Calculated properties

r2SCAN+rVV10 run on orthorhombic GeS2 (Fdd2) finished: 4s orbital population per Ge atom (occupied states) = 1.2, DOS-weighted average of E − E_VBM over occupied Ge 4s states = -9.74 eV, 4p orbital population per Ge atom (occupied states) = 2.2, 3p orbital population per S atom (occupied states) = 4.5, DOS-weighted average of E − E_VBM over occupied S 3p states = -2.09 eV
DFT-r2SCAN run on CoFeMg2Ge2 (No. 72) finished: 3d orbital population per Fe atom (occupied states) = 6.8, occupied Fe 3d band center relative to the Fermi level = -2.67 eV, 3d orbital population per Co atom (occupied states) = 7.9, occupied Co 3d band center relative to the Fermi level = -2.24 eV, 4s orbital population per Ge atom (occupied states) = 1.6, occupied Ge 4s band center relative to the Fermi level = -9.14 eV
r2SCAN+U run on manganese cordierite Al4Mn2Si5O18 finished: 3d orbital population per Mn atom (occupied states) = 5.2, DOS-weighted average of E − E_VBM over occupied Mn 3d states = -1.94 eV, 3p orbital population per Al atom (occupied states) = 0.7, DOS-weighted average of E − E_VBM over occupied Al 3p states = -4.71 eV, 3p orbital population per Si atom (occupied states) = 0.9, DOS-weighted average of E − E_VBM over occupied Si 3p states = -5.30 eV
DFT-r2SCAN run on Sn2Pd7Y (No. 139) finished: 4d orbital population per Y atom (occupied states) = 2.0, occupied Y 4d band center relative to the Fermi level = -2.95 eV, 4d orbital population per Pd atom (occupied states) = 9.4, occupied Pd 4d band center relative to the Fermi level = -2.96 eV, 5s orbital population per Sn atom (occupied states) = 1.4, occupied Sn 5s band center relative to the Fermi level = -7.92 eV
r2SCAN+U run on MoHf2CeO8 (No. 65) finished: 4d orbital population per Mo atom (occupied states) = 3.6, DOS-weighted average of E − E_VBM over occupied Mo 4d states = -3.58 eV, 2p orbital population per O atom (occupied states) = 4.9, DOS-weighted average of E − E_VBM over occupied O 2p states = -3.44 eV
DFT-r2SCAN run on CoNb2Ge (No. 11) finished: 4p orbital population per Ge atom (occupied states) = 3.0, occupied Ge 4p band center relative to the Fermi level = -3.65 eV
DFT-r2SCAN run on InAu2Zr2 (No. 127) finished: 5p orbital population per In atom (occupied states) = 2.5, occupied In 5p band center relative to the Fermi level = -3.04 eV
DFT-r2SCAN run on MgVRh (I4/mmm) finished: 3d orbital population per V atom (occupied states) = 3.9, occupied V 3d band center relative to the Fermi level = -2.34 eV, 4d orbital population per Rh atom (occupied states) = 8.5, occupied Rh 4d band center relative to the Fermi level = -3.30 eV
DFT-r2SCAN run on MnCeSi2 (No. 63) finished: 5d orbital population per Ce atom (occupied states) = 2.4, occupied Ce 5d band center relative to the Fermi level = -2.76 eV, 4f orbital population per Ce atom (occupied states) = 1.1, occupied Ce 4f band center relative to the Fermi level = -0.41 eV, 3d orbital population per Mn atom (occupied states) = 5.6, occupied Mn 3d band center relative to the Fermi level = -3.02 eV
DFT-r2SCAN run on CuLuSi (No. 194) finished: 3p orbital population per Si atom (occupied states) = 3.4, occupied Si 3p band center relative to the Fermi level = -2.97 eV
r2SCAN+U run on YBiCr2O6 (R3) finished: 3d orbital population per Cr atom (occupied states) = 4.1, DOS-weighted average of E − E_VBM over occupied Cr 3d states = -2.39 eV, 2p orbital population per O atom (occupied states) = 5.0, DOS-weighted average of E − E_VBM over occupied O 2p states = -3.43 eV
r2SCAN+rVV10 run on Tl5In3Se8 (P-42m) finished: 6s orbital population per Tl atom (occupied states) = 1.7, DOS-weighted average of E − E_VBM over occupied Tl 6s states = -5.00 eV, 6p orbital population per Tl atom (occupied states) = 1.1, 5s orbital population per In atom (occupied states) = 1.0, DOS-weighted average of E − E_VBM over occupied In 5s states = -6.14 eV, 5p orbital population per In atom (occupied states) = 1.6
DFT-r2SCAN run on Zn2Au9Sc3 (No. 71) finished: 3d orbital population per Sc atom (occupied states) = 1.9, occupied Sc 3d band center relative to the Fermi level = -2.72 eV, 5d orbital population per Au atom (occupied states) = 9.7, occupied Au 5d band center relative to the Fermi level = -4.90 eV, 3d orbital population per Zn atom (occupied states) = 10, occupied Zn 3d band center relative to the Fermi level = -7.63 eV
r2SCAN+rVV10 run on C34H26O4 (P-1) finished: 2p orbital population per C atom (occupied states) = 2.8, DOS-weighted average of E − E_VBM over occupied C 2p states = -4.67 eV, 1s orbital population per H atom (occupied states) = 0.7, DOS-weighted average of E − E_VBM over occupied H 1s states = -5.05 eV, 2p orbital population per O atom (occupied states) = 4.5, DOS-weighted average of E − E_VBM over occupied O 2p states = -3.49 eV
r2SCAN+rVV10 run on Rb2BiNpTe4 (P2/m) finished: 4p orbital population per Rb atom (occupied states) = 6.0, DOS-weighted average of E − E_VBM over occupied Rb 4p states = -11.65 eV, 6s orbital population per Bi atom (occupied states) = 2.0, DOS-weighted average of E − E_VBM over occupied Bi 6s states = -10.99 eV, 6p orbital population per Bi atom (occupied states) = 2.5, 6d orbital population per Np atom (occupied states) = 1.9
DFT-r2SCAN run on MgInAlO4 (P4122) finished: 5s orbital population per In atom (occupied states) = 0.5, DOS-weighted average of E − E_VBM over occupied In 5s states = -4.89 eV, 5p orbital population per In atom (occupied states) = 0.7, DOS-weighted average of E − E_VBM over occupied In 5p states = -3.26 eV, 3p orbital population per Al atom (occupied states) = 0.7, DOS-weighted average of E − E_VBM over occupied Al 3p states = -3.12 eV
DFT-r2SCAN run on BaLa2F8 (C2/m) finished: 5p orbital population per Ba atom (occupied states) = 5.9, DOS-weighted average of E − E_VBM over occupied Ba 5p states = -8.17 eV, 5d orbital population per La atom (occupied states) = 0.9, DOS-weighted average of E − E_VBM over occupied La 5d states = -1.93 eV, 4f orbital population per La atom (occupied states) = 0.2, DOS-weighted average of E − E_VBM over occupied La 4f states = -1.21 eV
DFT-r2SCAN run on AgRh4Ca2Sb3 (No. 115) finished: 5p orbital population per Sb atom (occupied states) = 3.6, occupied Sb 5p band center relative to the Fermi level = -3.91 eV
r2SCAN+rVV10 run on Ba6SbP2Cl3 (No. 12) finished: 3p orbital population per P atom (occupied states) = 5.0, DOS-weighted average of E − E_VBM over occupied P 3p states = -0.85 eV, 3p orbital population per Cl atom (occupied states) = 5.8, DOS-weighted average of E − E_VBM over occupied Cl 3p states = -5.03 eV
DFT-r2SCAN run on Na2In2IrO6 (C2/m) finished: 2p orbital population per O atom (occupied states) = 5.0, DOS-weighted average of E − E_VBM over occupied O 2p states = -3.78 eV
DFT-r2SCAN run on YPt2GaAl (I-4m2) finished: 4d orbital population per Y atom (occupied states) = 1.9, occupied Y 4d band center relative to the Fermi level = -2.87 eV, 5d orbital population per Pt atom (occupied states) = 9.0, occupied Pt 5d band center relative to the Fermi level = -3.95 eV, 4s orbital population per Ga atom (occupied states) = 1.1, occupied Ga 4s band center relative to the Fermi level = -7.38 eV
DFT-r2SCAN run on Li8LuO6 (R-3) finished: 5d orbital population per Lu atom (occupied states) = 1.4, occupied Lu 5d band center relative to the Fermi level = -2.18 eV, 4f orbital population per Lu atom (occupied states) = 13.9, occupied Lu 4f band center relative to the Fermi level = -1.91 eV, 2p orbital population per O atom (occupied states) = 5.2, occupied O 2p band center relative to the Fermi level = -1.42 eV
DFT-r2SCAN run on beta-ErH2 (Fm-3m) finished: 5d orbital population per Er atom (occupied states) = 2.2, occupied Er 5d band center relative to the Fermi level = -3.33 eV, 1s orbital population per H atom (occupied states) = 1.1, occupied H 1s band center relative to the Fermi level = -5.27 eV
r2SCAN+rVV10 run on C7H7Cl5Ru (No. 2) finished: 4d orbital population per Ru atom (occupied states) = 6.6, DOS-weighted average of E − E_VBM over occupied Ru 4d states = -1.74 eV, 2p orbital population per C atom (occupied states) = 3.0, 1s orbital population per H atom (occupied states) = 0.7, DOS-weighted average of E − E_VBM over occupied H 1s states = -6.79 eV, 3p orbital population per Cl atom (occupied states) = 5.2